| Crystal | Symmetry | Functional | Result | measured |
|---|---|---|---|---|
| SiC: 4H-SiC with 2 C, 1 F and 1 N added, in charge state +1, structure 3d4119 | - | PBEsol | energy referenced to the starting point -5.04 eV | - |
| ilmenite ZnSnO₃ | - | r²SCAN+rVV10 | magnetic moment 0.00 μB/atom | - |
| Na₄MgGe₂Se₆ | C2 | r²SCAN+rVV10 | magnetic moment 0.00 μB/atom | - |
| Nd₃BiO₄Cl₄ | Pmm2 | r2SCAN meta-GGA | self-trapped hole level depth 1.02 eV | - |
| Cs₃As₅O₉ | P31m | r2SCAN meta-GGA | magnetic moment 0.00 μB/atom | - |
| rutile SnO2 | P42/mnm | r2SCAN meta-GGA | incompressibility 207 GPa | bulk modulus 212.31 GPa (rutile, 298 K, adiabatic, Hill average from single-crystal constants, ultrasonic pulse) |
| BeZnAl₆As₈ (0001) surface | P3m1 | r2SCAN meta-GGA | surface energy γ 0.61 J/m^2 | - |
| GdCu | Cmcm | r2SCAN meta-GGA | magnetic moment 0.00 μB/atom | - |